| crystal | space group | system | functional | frequency at 50% cumulative lattice thermal conductivity [cm-1] | frequency at 90% cumulative lattice thermal conductivity [cm-1] |
|---|---|---|---|---|---|
| CoSbS3 | Pnma | at 600 K | r2SCAN meta-GGA | 93 | 190 |